Simulation summary

When YBi15O24 (Pm) is calculated with DFT (r2SCAN), the electrons per atom (filled shells, O 2p) is 5.0 and the band centre from the valence band top (filled shells, O 2p) is -2.26 eV.
We ran r²SCAN+rVV10 on K3LiZr2Te6 (C2/m) and found that its electrons per atom (filled shells, K 3p) is 6.0, its band centre from the valence band top (filled shells, K 3p) is -14.15 eV, its electrons per atom (filled shells, Zr 4d) is 2.7, its electrons per atom (filled shells, Te 5s) is 1.8, its band centre from the valence band top (filled shells, Te 5s) is -10.46 eV and its electrons per atom (filled shells, Te 5p) is 4.8.
When C8H4Cl2CuN2S4 (C2/m) is calculated with r²SCAN+rVV10, the electrons per atom (filled shells, H 1s) is 0.6, the band centre from the Fermi level (filled shells, H 1s) is -7.48 eV, the electrons per atom (filled shells, S 3p) is 3.7, the band centre from the Fermi level (filled shells, S 3p) is -4.91 eV, the electrons per atom (filled shells, Cl 3p) is 5.6 and the band centre from the Fermi level (filled shells, Cl 3p) is -3.08 eV.
When Ra2SrN2 (P-3m1) is calculated with r²SCAN+rVV10, the electrons per atom (filled shells, N 2p) is 4.7 and the band centre from the Fermi level (filled shells, N 2p) is -0.53 eV.
We ran r²SCAN+rVV10 on C12H30CdI10N6O6 (P-1) and found that its electrons per atom (filled shells, C 2p) is 2.5, its band centre from the valence band top (filled shells, C 2p) is -5.72 eV, its electrons per atom (filled shells, O 2p) is 4.8, its band centre from the valence band top (filled shells, O 2p) is -4.23 eV, its electrons per atom (filled shells, I 5p) is 5.1 and its band centre from the valence band top (filled shells, I 5p) is -1.55 eV.
We ran DFT (r2SCAN) on LaPt3Ge (P4mm) and found that its electrons per atom (filled shells, Ge 4s) is 1.4, its band centre from the Fermi level (filled shells, Ge 4s) is -9.83 eV, its electrons per atom (filled shells, Ge 4p) is 2.8 and its band centre from the Fermi level (filled shells, Ge 4p) is -4.37 eV.
We ran DFT (r2SCAN) on ordered NbW0.2Mo0.8 (P4/mmm) and found that its electrons per atom (filled shells, Nb 4d) is 4.2, its band centre from the Fermi level (filled shells, Nb 4d) is -2.11 eV, its electrons per atom (filled shells, W 5d) is 4.9, its band centre from the Fermi level (filled shells, W 5d) is -2.08 eV, its electrons per atom (filled shells, Mo 4d) is 5.3 and its band centre from the Fermi level (filled shells, Mo 4d) is -1.99 eV.
When C6H12CaMnO12 (C2/c) is calculated with r²SCAN+U+rVV10, the electrons per atom (filled shells, Mn 3d) is 5.2, the band centre from the valence band top (filled shells, Mn 3d) is -1.98 eV, the electrons per atom (filled shells, H 1s) is 0.4, the band centre from the valence band top (filled shells, H 1s) is -7.17 eV, the electrons per atom (filled shells, C 2p) is 2.2 and the band centre from the valence band top (filled shells, C 2p) is -6.54 eV.
We ran DFT (r2SCAN) on ThTa2O7 (C2/m) and found that its electrons per atom (filled shells, O 2p) is 4.8 and its band centre from the valence band top (filled shells, O 2p) is -2.49 eV.
We ran DFT (r2SCAN) on RhPd6Pt5 (Immm) and found that its electrons per atom (filled shells, Rh 4d) is 8.1, its band centre from the Fermi level (filled shells, Rh 4d) is -2.62 eV, its electrons per atom (filled shells, Pd 4d) is 9.2, its band centre from the Fermi level (filled shells, Pd 4d) is -2.88 eV, its electrons per atom (filled shells, Pt 5d) is 8.9 and its band centre from the Fermi level (filled shells, Pt 5d) is -3.13 eV.
We ran r²SCAN+rVV10 on C6H18FeHgN4Sb2Se5 (P-1) and found that its electrons per atom (filled shells, C 2p) is 2.8, its band centre from the valence band top (filled shells, C 2p) is -7.04 eV, its electrons per atom (filled shells, Se 4p) is 4.7 and its band centre from the valence band top (filled shells, Se 4p) is -2.58 eV.
We ran r²SCAN+rVV10 on Y8Si3Te4S (R-3m) and found that its electrons per atom (filled shells, Te 5p) is 4.6, its band centre from the Fermi level (filled shells, Te 5p) is -3.88 eV, its electrons per atom (filled shells, S 3p) is 4.7 and its band centre from the Fermi level (filled shells, S 3p) is -5.01 eV.
When Ni2AuSn2Sb2 (R-3m) is calculated with DFT (r2SCAN), the electrons per atom (filled shells, Sn 5p) is 2.6, the band centre from the Fermi level (filled shells, Sn 5p) is -3.75 eV, the electrons per atom (filled shells, Sb 5s) is 1.7, the band centre from the Fermi level (filled shells, Sb 5s) is -9.91 eV, the electrons per atom (filled shells, Sb 5p) is 3.3 and the band centre from the Fermi level (filled shells, Sb 5p) is -4.21 eV.
When Mg3Zr (P4/nmm) is calculated with DFT (r2SCAN), the electrons per atom (filled shells, Zr 4d) is 3.3 and the band centre from the Fermi level (filled shells, Zr 4d) is -1.46 eV.
When Ir2ZrAl (P4/mmm) is calculated with DFT (r2SCAN), the electrons per atom (filled shells, Ir 5d) is 8.1, the band centre from the Fermi level (filled shells, Ir 5d) is -3.14 eV, the electrons per atom (filled shells, Zr 4d) is 3.0, the band centre from the Fermi level (filled shells, Zr 4d) is -2.93 eV, the electrons per atom (filled shells, Al 3p) is 2.2 and the band centre from the Fermi level (filled shells, Al 3p) is -4.56 eV.
We ran r²SCAN+rVV10 on SrCaNiGa (R3m) and found that its electrons per atom (filled shells, Ni 3d) is 9.0, its band centre from the Fermi level (filled shells, Ni 3d) is -1.70 eV, its electrons per atom (filled shells, Ga 4s) is 1.6, its band centre from the Fermi level (filled shells, Ga 4s) is -6.41 eV, its electrons per atom (filled shells, Ga 4p) is 2.9 and its band centre from the Fermi level (filled shells, Ga 4p) is -2.14 eV.
We ran r²SCAN+U+rVV10 on KCuCrCl6 (C2) and found that its electrons per atom (filled shells, K 3p) is 6.0, its band centre from the valence band top (filled shells, K 3p) is -11.63 eV, its electrons per atom (filled shells, Cu 3d) is 9.3, its band centre from the valence band top (filled shells, Cu 3d) is -3.37 eV, its electrons per atom (filled shells, Cr 3d) is 4.4 and its band centre from the valence band top (filled shells, Cr 3d) is -2.11 eV.
We ran DFT (r2SCAN) on Pt3In (P63/mmc) and found that its electrons per atom (filled shells, Pt 5d) is 9.0, its band centre from the Fermi level (filled shells, Pt 5d) is -3.11 eV, its electrons per atom (filled shells, In 5s) is 1.1, its band centre from the Fermi level (filled shells, In 5s) is -6.70 eV, its electrons per atom (filled shells, In 5p) is 2.1 and its band centre from the Fermi level (filled shells, In 5p) is -4.53 eV.
We ran DFT (r2SCAN) on IrZnIn (Pmmm) and found that its electrons per atom (filled shells, In 5p) is 2.2 and its band centre from the Fermi level (filled shells, In 5p) is -4.09 eV.
We ran DFT (r2SCAN) on Mg6InGa6 (Immm) and found that its electrons per atom (filled shells, In 5s) is 1.7, its band centre from the Fermi level (filled shells, In 5s) is -4.42 eV, its electrons per atom (filled shells, In 5p) is 1.9, its band centre from the Fermi level (filled shells, In 5p) is -2.93 eV, its electrons per atom (filled shells, Ga 4s) is 1.4 and its band centre from the Fermi level (filled shells, Ga 4s) is -6.02 eV.
We ran DFT (r2SCAN) on ordered HfIn0.5Al0.5 (P4/mmm) and found that its electrons per atom (filled shells, Hf 5d) is 3.2, its band centre from the Fermi level (filled shells, Hf 5d) is -1.83 eV, its electrons per atom (filled shells, In 5s) is 1.0, its band centre from the Fermi level (filled shells, In 5s) is -6.30 eV, its electrons per atom (filled shells, In 5p) is 2.3 and its band centre from the Fermi level (filled shells, In 5p) is -3.13 eV.
When Sc5Rh3 (Cmmm) is calculated with DFT (r2SCAN), the electrons per atom (filled shells, Sc 3d) is 1.8, the band centre from the Fermi level (filled shells, Sc 3d) is -2.07 eV, the electrons per atom (filled shells, Rh 4d) is 8.4 and the band centre from the Fermi level (filled shells, Rh 4d) is -2.75 eV.
We ran DFT (r2SCAN) on Mg3In (Pmmm) and found that its electrons per atom (filled shells, In 5s) is 1.6, its band centre from the Fermi level (filled shells, In 5s) is -5.46 eV, its electrons per atom (filled shells, In 5p) is 3.3 and its band centre from the Fermi level (filled shells, In 5p) is -2.74 eV.
When La2GeRuO8 (C2) is calculated with DFT (r2SCAN), the electrons per atom (filled shells, La 5d) is 1.1, the band centre from the valence band top (filled shells, La 5d) is -3.53 eV, the electrons per atom (filled shells, La 4f) is 0.2, the band centre from the valence band top (filled shells, La 4f) is -2.54 eV, the electrons per atom (filled shells, Ge 4s) is 0.6 and the band centre from the valence band top (filled shells, Ge 4s) is -7.12 eV.